First-principles data

Sn(100) on a HfC(001) substrate | r2SCAN+rVV10 | separation work 1.34 J m⁻² | effective work of adhesion min(W_sep, 2γ_metal) 1.19 J m⁻² | Young–Dupré contact angle 0 ° | metal–substrate distance 2.52 angstrom
KF(100)/LaBO3(100) interface, fit 2 | r2SCAN+rVV10 | ideal work of separation (W_sep) 0.610 J m⁻² | minimum interfacial distance 2.42 angstrom | interface dipole potential step ΔV -2.09 eV
Fm-3m Au(110) on P63/mcm Hf5Si3(10-11), fit 2 | r2SCAN+rVV10 | ideal work of separation (W_sep) 3.70 J m⁻² | minimum interfacial distance 2.41 angstrom | work function of Au minus that of Hf5Si3 1.37 eV
Fm-3m LuS(100) on F-43m ZnS(100) | r2SCAN+rVV10 (remark: this method failed a lab check: work of separation) | ideal work of separation (W_sep) 1.24 J m⁻²
MgF2(100)/hexagonal MoS2(0001) interface, fit 2 | r2SCAN+rVV10 | ideal work of separation (W_sep) 0.205 J m⁻² | minimum interfacial distance 2.96 angstrom | interface dipole potential step ΔV 0.0278 eV
NiGe(001)/CaO(100) interface | r2SCAN+rVV10 (remark: this method failed a lab check: work of separation) | ideal work of separation (W_sep) 1.05 J m⁻²
KrF2(112)/SnF4(001) interface | r2SCAN+rVV10 | ideal work of separation (W_sep) 0.181 J m⁻² | minimum interfacial distance 2.65 angstrom | interface dipole potential step ΔV -0.519 eV
PtSi(100)/AlN(0001)A interface, fit 2 | r2SCAN+rVV10 (remark: this method failed a lab check: work of separation) | ideal work of separation (W_sep) 4.07 J m⁻²
Mo(110)/Be(0001) interface | r2SCAN+rVV10 | ideal work of separation (W_sep) 4.62 J m⁻² | minimum interfacial distance 2.27 angstrom | work function of Mo minus that of Be -0.767 eV
KF(100)/SrCO3(101) interface | r2SCAN+rVV10 | ideal work of separation (W_sep) 0.594 J m⁻² | minimum interfacial distance 2.43 angstrom | interface dipole potential step ΔV -0.839 eV
Fm-3m Li2O(111) on P-3m1 SrMg2N2(0001) | r2SCAN+rVV10 | ideal work of separation (W_sep) 0.371 J m⁻² | minimum interfacial distance 2.26 angstrom | interface dipole potential step ΔV -1.18 eV
InSb(100)/CuNbO3(110) interface | r2SCAN+rVV10 | ideal work of separation (W_sep) 0.732 J m⁻² | minimum interfacial distance 2.18 angstrom | interface dipole potential step ΔV -0.747 eV
Ag3PS4(100)/Ba2ZnAs2(010) interface | r2SCAN+rVV10 | ideal work of separation (W_sep) 0.962 J m⁻² | minimum interfacial distance 2.46 angstrom | interface dipole potential step ΔV 1.28 eV
Fm-3m Cu(100) on P-6m2 NbN(10-10) | r2SCAN+rVV10 | ideal work of separation (W_sep) 2.39 J m⁻² | minimum interfacial distance 1.98 angstrom | work function of Cu minus that of NbN -1.01 eV
β-W(100)/AlN(10-10) interface | r2SCAN+rVV10 (remark: this method failed a lab check: work of separation) | ideal work of separation (W_sep) 3.14 J m⁻²
NaCl(100)/Rb2Se3(010) interface | r2SCAN+rVV10 | ideal work of separation (W_sep) 0.296 J m⁻² | minimum interfacial distance 3.11 angstrom | interface dipole potential step ΔV 0.847 eV